Relaxed structures from a DFT study of Mn on Ga's site next to interstitial Be in GaN (P63mc)

They can include metastable forms, forms that only their symmetry keeps from distorting, and reference structures, such as a clean host or a free molecule. Many lattices were held, and may come from another functional. Learned potentials proposed many of the starting structures, and made any amorphous part.

A supercell with the defect (1 Be, 77 Ga, 1 Mn and 78 N atoms, charge +2, net moment 4 μB), relaxed in HSE06:
157
Lattice="11.1438 -2.7574 5.1846 -1.592 -8.2721 10.3692 6.3679 -5.5148 -10.3692" pbc="T T T"
N 7.943 -6.431 -8.418
Ga 6.354 -7.352 -7.781
N 6.355 -7.345 -5.825
N 9.544 -7.342 -5.845
N 12.743 -7.349 -5.839
N 4.777 -4.588 -5.823
Ga 11.145 -6.404 -5.29
Ga 6.352 -9.173 -5.18
Ga 4.763 -6.422 -5.187
Ga 7.946 -6.423 -5.205
Be 11.191 -8.248 -3.491
N 9.779 -9.065 -3.291
N 12.616 -9.098 -3.251
N 11.165 -6.591 -3.253
N 15.892 -9.179 -3.233
N 6.349 -9.139 -3.207
N 4.742 -6.412 -3.237
N 7.913 -6.407 -3.244
N 3.178 -3.673 -3.206
N 6.363 -3.678 -3.233
Ga 4.767 -10.103 -2.592
Mn 7.945 -10.119 -2.634
Ga 14.321 -10.103 -2.599
Ga 6.315 -7.318 -2.585
Ga 15.964 -7.342 -2.588
Ga 4.769 -4.586 -2.58
Ga 7.943 -4.571 -2.587
Ga 11.141 -10.29 -2.491
Ga 9.397 -7.274 -2.492
Ga 12.918 -7.25 -2.463
N 7.945 -10.122 -0.704
N 14.305 -10.099 -0.659
N 11.148 -4.622 -0.658
N 6.364 -12.874 -0.643
N 4.769 -10.109 -0.643
N 11.141 -10.133 -0.6
N 3.177 -7.35 -0.636
N 6.36 -7.342 -0.638
N 9.533 -7.35 -0.601
N 12.753 -7.344 -0.583
N 4.775 -4.593 -0.628
N 7.962 -4.598 -0.637
N 3.181 -1.839 -0.628
Ga 7.957 -11.973 -0.02
Ga 11.15 -11.987 0.034
Ga 4.78 -11.946 -0.008
Ga 14.323 -11.947 -0.001
Ga 3.184 -9.185 -0.001
Ga 6.348 -9.183 -0.019
Ga 9.543 -9.2 0.003
Ga 12.737 -9.196 0.032
Ga 4.763 -6.431 0.003
Ga 7.93 -6.419 0.034
Ga 11.141 -6.431 0.032
Ga 14.358 -6.413 0.047
Ga 3.177 -3.679 0.001
Ga 6.368 -3.676 -0.001
Ga 9.557 -3.682 -0.004
Ga 1.586 -0.922 -0.002
N 4.793 -11.941 1.945
N 7.964 -11.944 1.933
N 14.322 -11.94 1.949
N 6.377 -9.192 1.934
N 9.542 -9.199 1.942
N 9.561 -3.678 1.948
N 9.55 -14.706 1.957
N 11.147 -11.954 1.969
N 3.197 -9.177 1.952
N 12.722 -9.19 1.965
N 1.584 -6.44 1.963
N 4.777 -6.437 1.954
N 7.957 -6.434 1.97
N 11.138 -6.439 1.966
N 3.174 -3.683 1.963
N 6.375 -3.677 1.956
Ga 6.375 -12.864 2.58
Ga 9.549 -12.862 2.575
Ga 12.743 -12.87 2.594
Ga 4.785 -10.105 2.585
Ga 7.955 -10.114 2.591
Ga 11.136 -10.114 2.598
Ga 14.314 -10.108 2.6
Ga 6.365 -7.359 2.59
Ga 9.547 -7.36 2.598
Ga 12.731 -7.354 2.608
Ga 3.185 -7.346 2.592
Ga 1.576 -4.603 2.588
Ga 4.778 -4.602 2.562
Ga 7.973 -4.595 2.58
Ga 11.144 -4.598 2.6
Ga 3.17 -1.835 2.56
Ga 6.378 -1.834 2.562
N 14.331 -15.625 4.54
N 6.37 -12.864 4.537
N 9.552 -12.853 4.54
N 12.738 -12.867 4.547
N 1.596 -10.11 4.548
N 4.781 -10.11 4.539
N 7.962 -10.114 4.543
N 11.14 -10.111 4.55
N 3.187 -7.355 4.549
N 6.37 -7.361 4.544
N 9.55 -7.36 4.549
N 4.786 -4.605 4.526
N 7.977 -4.604 4.545
N 12.731 -7.355 4.556
N 1.582 -4.599 4.572
N 11.141 -4.6 4.551
Ga 3.179 -3.68 5.084
Ga 6.399 -3.691 5.081
Ga 12.751 -14.699 5.167
Ga 4.781 -11.943 5.182
Ga 7.953 -11.945 5.178
Ga 11.153 -11.943 5.179
Ga 3.193 -9.196 5.185
Ga 6.371 -9.2 5.182
Ga 9.551 -9.195 5.189
Ga 12.731 -9.191 5.189
Ga 1.599 -6.453 5.191
Ga 4.782 -6.449 5.168
Ga 7.962 -6.447 5.177
Ga 11.14 -6.437 5.187
Ga 9.563 -3.67 5.179
N 12.796 -14.67 7.129
N 7.974 -11.986 7.134
N 11.14 -11.973 7.137
N 3.189 -9.223 7.137
N 6.381 -9.219 7.137
N 9.549 -9.192 7.144
N 4.786 -6.495 7.129
N 7.941 -6.414 7.135
N 11.134 -6.432 7.145
N 1.628 -6.474 7.168
Ga 9.561 -12.883 7.771
Ga 12.765 -12.832 7.784
Ga 1.587 -10.111 7.789
Ga 4.781 -10.122 7.781
Ga 7.973 -10.13 7.778
Ga 11.138 -10.116 7.782
Ga -0.002 -7.362 7.778
Ga 3.192 -7.412 7.788
Ga 6.39 -7.396 7.781
Ga 9.546 -7.349 7.78
N 4.782 -10.113 9.734
N 7.971 -10.12 9.728
N 11.147 -10.116 9.739
N 3.193 -7.364 9.735
N 6.372 -7.36 9.73
N 9.55 -7.347 9.736
Ga 11.146 -11.956 10.372
Ga 3.186 -9.204 10.37
Ga 6.379 -9.202 10.366
Ga 9.555 -9.19 10.37
N 11.14 -11.956 12.322
N 6.379 -9.19 12.319
N 9.563 -9.183 12.322
Ga 7.971 -10.11 12.953
